1. orthorhombic SnPbSe2 (space group Cmmm, orthorhombic), (100) surface plane, 10.6-Å-thick slab: DFT-PBEsol (remark: doubtful) surface energy per unit area 0.40 J/m²
2. L12 NbRu3 (space group Pm-3m), (311) surface, 4.6 Å film: DFT-PBEsol surface energy per unit area 3.11 J/m²
3. Cs2NiPo2 (space group Immm), (010) surface, 8.4 Å film: vdW-DF-C09 (remark: doubtful: it includes the strain energy of another functional's geometry) surface energy per unit area 0.43 J/m²
4. tetragonal Cu8Se (space group I4/mmm, tetragonal), (100) surface plane, 11.7-Å-thick slab: PET-MAD-S 1.6 (machine-learned potential) surface energy per unit area 1.10 J/m²
5. monoclinic ZnIrZr2 (space group P2_1/m, monoclinic), (010) surface plane, 4.3-Å-thick slab: optB88-vdW (remark: doubtful: it includes the strain energy of another functional's geometry) surface energy per unit area 2.03 J/m²
6. Be2HgZnTe4 (space group P3m1), (11-20) surface, 8.3 Å film: r2SCAN+SOC (remark: doubtful: it includes the strain energy of another functional's geometry) surface energy per unit area 0.16 J/m²
7. trigonal Y2Mg4Ca3 (space group P-3m1, trigonal), (0001) surface plane, 10.2-Å-thick slab: MS-B86bl (remark: doubtful: it includes the strain energy of another functional's geometry) surface energy per unit area 0.47 J/m²
8. tetragonal ZnRh3Nb2 (space group P4/mmm, tetragonal), (110) surface plane, 8.1-Å-thick slab: HISS (remark: doubtful: it includes the strain energy of another functional's geometry) surface energy per unit area 2.38 J/m²
9. orthorhombic CuPd3Fe (space group Cmcm, orthorhombic), (100) surface plane, 3.9-Å-thick slab: PET-OMat-S (machine-learned potential) surface energy per unit area 1.61 J/m²
10. VRu3 (space group P63/mmc), (0001) surface, 6.3 Å film: r2SCAN+SOC surface energy per unit area 2.51 J/m²
11. monoclinic Sn2NiCu2Au (space group C2/m, monoclinic), (100) surface plane, 19.5-Å-thick slab: SevenNet-l3i5 (machine-learned potential) surface energy per unit area 0.52 J/m²
12. tetragonal ZnAgAuPt (space group P4mm, tetragonal), (110) surface plane, 8.1-Å-thick slab: r2SCAN+SOC (remark: doubtful: it includes the strain energy of another functional's geometry) surface energy per unit area 1.35 J/m²
13. tetragonal Mo4W2Ta (space group I4mm, tetragonal), (110) surface plane, 11.1-Å-thick slab: DFT-r2SCAN surface energy per unit area 3.21 J/m²
14. tetragonal ZnMg2N2 (space group I4/mmm, tetragonal), (100) surface plane, 9.4-Å-thick slab: HISS (remark: doubtful: it includes the strain energy of another functional's geometry) surface energy per unit area 1.81 J/m²
15. orthorhombic SnBaS3 (space group Pnma, orthorhombic), (001) surface plane, 14.5-Å-thick slab: MS0 (remark: doubtful: it includes the strain energy of another functional's geometry) surface energy per unit area 0.58 J/m²
16. Ba4PbAt4 (space group C2/m), (001) surface, 10.6 Å film: TM (remark: doubtful: it includes the strain energy of another functional's geometry) surface energy per unit area 0.13 J/m²
17. NiTa2O6 (space group P42/mnm), (100) surface, 7.1 Å film: r2SCAN+rVV10 surface energy per unit area 1.61 J/m²
18. tetragonal Zn2SrGe2 (space group P4/nmm, tetragonal), (100) surface plane, 4.3-Å-thick slab: DFT-HSE06 (remark: doubtful: it includes the strain energy of another functional's geometry) surface energy per unit area 0.79 J/m²
19. hexagonal Al3ZnMg3 (space group P6_3/m, hexagonal), (10-10) surface plane, 13.7-Å-thick slab: DFT-r2SCAN surface energy per unit area 0.94 J/m²
20. rhombohedral AuBa2N (space group R3m, rhombohedral), (11-20) surface plane, 4.0-Å-thick slab: DFT-r2SCAN surface energy per unit area 0.32 J/m²
21. Mg2IrSi2 (space group P4/mbm), (100) surface, 12.4 Å film: MACE-MPA-0 (machine-learned potential) surface energy per unit area 1.19 J/m²
22. tetragonal Ni2Ir (space group I4/mmm, tetragonal), (001) surface plane, 5.1-Å-thick slab: rVV10 (remark: doubtful: it includes the strain energy of another functional's geometry) surface energy per unit area 2.42 J/m²
23. tetragonal Al5Ni4Ta (space group P4/mmm, tetragonal), (110) surface plane, 8.0-Å-thick slab: r2SCAN+rVV10 (remark: doubtful: it includes the strain energy of another functional's geometry) surface energy per unit area 2.15 J/m²
24. tetragonal Bi2SnBa2 (space group P4/mbm, tetragonal), (100) surface plane, 21.0-Å-thick slab: r2SCAN+SOC (remark: doubtful: it includes the strain energy of another functional's geometry) surface energy per unit area 0.26 J/m²